Computed values

tetragonal Ti2RhSi2 (P4/mbm, tetragonal)
functional: DFT-r2SCAN
remark: metallic, and in good metals electrons carry most of the heat
bulk over shear modulus: 1.50
longitudinal sound speed: 7.69 km/s
transverse sound speed: 4.57 km/s
mean sound speed: 5.06 km/s
Debye temperature: 617 K
minimum lattice thermal conductivity: 1.6 W/(m K)

monoclinic Cu3In2(PO4)4 (P21/c, monoclinic)
functional: DFT-r2SCAN
bulk over shear modulus: 1.94
longitudinal sound speed: 6.00 km/s
transverse sound speed: 3.31 km/s
mean sound speed: 3.69 km/s
Debye temperature: 482 K
minimum lattice thermal conductivity: 1.4 W/(m K)

tetragonal Ca2MgRh4P3 (P-4m2, tetragonal)
functional: DFT-r2SCAN
remark: metallic, and in good metals electrons carry most of the heat
bulk over shear modulus: 2.44
longitudinal sound speed: 5.83 km/s
transverse sound speed: 3.00 km/s
mean sound speed: 3.36 km/s
Debye temperature: 394 K
minimum lattice thermal conductivity: 1.0 W/(m K)

orthorhombic YbOsB2 (Pnma, orthorhombic)
functional: DFT-r2SCAN
remark: metallic, and in good metals electrons carry most of the heat
bulk over shear modulus: 1.52
longitudinal sound speed: 5.48 km/s
transverse sound speed: 3.24 km/s
mean sound speed: 3.59 km/s
Debye temperature: 467 K
minimum lattice thermal conductivity: 1.3 W/(m K)

orthorhombic Sc3RhO (Cmcm, orthorhombic)
functional: DFT-r2SCAN
remark: metallic, and in good metals electrons carry most of the heat
bulk over shear modulus: 2.82
longitudinal sound speed: 5.93 km/s
transverse sound speed: 2.91 km/s
mean sound speed: 3.27 km/s
Debye temperature: 385 K
minimum lattice thermal conductivity: 1.0 W/(m K)

Y6GaAs2 (P-62m)
functional: r²SCAN+rVV10
remark: metallic, and in good metals electrons carry most of the heat
bulk over shear modulus: 1.73
longitudinal sound speed: 4.72 km/s
transverse sound speed: 2.69 km/s
mean sound speed: 2.99 km/s
Debye temperature: 304 K
minimum lattice thermal conductivity: 0.65 W/(m K)

cotunnite-type SrH2 (Pnma, orthorhombic)
functional: DFT-r2SCAN
bulk over shear modulus: 1.48
longitudinal sound speed: 4.73 km/s
transverse sound speed: 2.82 km/s
mean sound speed: 3.12 km/s
Debye temperature: 378 K
minimum lattice thermal conductivity: 0.96 W/(m K)

tetragonal Ca5Al2Sn (I4/mcm, tetragonal)
functional: DFT-r2SCAN
remark: metallic, and in good metals electrons carry most of the heat
bulk over shear modulus: 1.57
longitudinal sound speed: 4.84 km/s
transverse sound speed: 2.84 km/s
mean sound speed: 3.15 km/s
Debye temperature: 297 K
minimum lattice thermal conductivity: 0.59 W/(m K)